{"compound": "hexagonal Ti4SiC2S", "space_group": "P-6m2, No. 187", "system": "(11-20) face, 4.6 Å thin film", "method": "PET-OMAD-S (machine-learned potential)", "surface energy per unit area [J m⁻²]": 2.54}
{"compound": "orthorhombic ordered Cd0.2Hg0.4Zn0.4Se", "space_group": "Imm2, No. 44", "system": "(100) face, 8.3 Å thin film", "method": "r2SCAN", "valence band maximum below the vacuum level [eV]": 5.60}